First-principles data

Calculations on the (10-11) surface plane of Tl2W3Te7I6 (No. 157) with r2SCAN+rVV10 yield a surface energy of 0.1 J/m2.
Calculations on the (11-20) surface plane of sodium iodate (No. 161) with DFT-r2SCAN yield a surface energy of 0.3 J/m2.